DFT (PBEsol) run on AgMg in P3m1, neutral V_Mg (site 1 of 6), 48-atom host supercell finished: avg. 1NN radial relaxation around the defect (+ outward, − inward) = -0.021 Å, maximum change in position of a host atom = 0.052 Å
DFT (PBE) run on BiTl₂Rb in I4/mmm, neutral V_Rb, 32-atom supercell at -0.8% (001) epitaxial strain finished: density of electronic states g(E) within roughly 0.4 eV on either side of the Fermi level = 0.267 states/eV per atom
MACE-MPA-0 (machine-learned potential) run on Cu₂AgCo in P-6m2 finished: polycrystalline shear modulus in the Voigt-Reuss-Hill approximation = 39.07 GPa, aggregate Young's modulus Y (VRH) = 105.4 GPa, elastic tensor component C11 = 191.0 GPa, elastic tensor component C12 = 116.0 GPa, elastic tensor component C13 = 64.70 GPa, elastic tensor component C33 = 185.6 GPa
DFT (PBEsol) run on M-yttrium tantalate finished: ⟨ε_∞⟩ = 4.700, n_avg (long-wavelength limit, mean over directions) = 2.168
r²SCAN+D3(BJ) run on antimony trisulfide (Sb₂S₃) in Pnma (remark: doubtful: it includes the strain energy of another functional's geometry) finished: E_f = -0.4 eV per atom; vs experiment: formation enthalpy -36 kcal/mol (298 K)
PET-OMat-S (machine-learned potential) run on AlGaNiPd in P4mm finished: E_f = -0.6 eV per atom
DFT-LDA run on CoPtO₂ delafossite, Cu_Co, 14.3% Cu doping finished: density of electronic states g(E) within roughly 0.4 eV on either side of the Fermi level = 0.465 states/eV per atom, degree of spin polarisation around E_F = -9.79 %, total magnetic moment per cell = 1.599 μ_B, maximum local spin moment = 0.557 μ_B
DFT (PBE) run on AlNiY in P-62m finished: atomic volume = 18 Å3/atom
PET-MAD-S 1.6 (machine-learned potential) run on ordered Mo₀.₅W₀.₅N in P-6m2, (11-20) surface plane, film thickness 5.7 Å finished: specific surface energy = 2.1 J/m^2
DFT (PBE) run on Ga2S2Se in Imm2, (100) surface, 7.5 Å film finished: calculated E_gap = 2.2 eV
DFT (PBEsol) run on Al3In in I4/mmm, Cd substituting for Al (site 2 of 2), 1 in 24 finished: energy of substitution = 0.1 eV
DFT (PBEsol) run on LaIr3B2 in P6/mmm, neutral B vacancy, 36-atom cell, from the pure elements finished: formation energy E_f = 1.0 eV
vdW-DF run on wurtzite CuCl in P63mc, (10-10) surface, 6.6 Å film finished: ionisation energy = 5.4 eV
DFT (PBEsol) run on CuCoO₄ in Cmmm, (100) surface plane, film thickness 6.0 Å (remark: doubtful) finished: net spin moment = 0.2 μB/atom
r2SCAN meta-GGA run on niobium diselenide (NbSe₂) in P6₃/mmc, 2D sheet, 2-layer finished: density of electronic states g(E) within roughly 0.2 eV on either side of the Fermi level = 0.841 states/eV per atom
DFT (PBE) run on rock salt tantalum carbide in Fm-3m, (001) surface plane, film thickness 4.5 Å finished: specific surface energy = 1.7 J/m^2; vs experiment: TaC (phase not stated): mean surface energy 1.29 J/m² (1373 K)